First-principles data

Task: estimate the GGA-PBEsol result for the Ru2CoAl2(001) surface [I4/mmm] (d_slab = 14.0 Å) (remark: doubtful).
Answer: magnetocrystalline anisotropy per area of the film (positive for an easy axis) 0.962 mJ/m²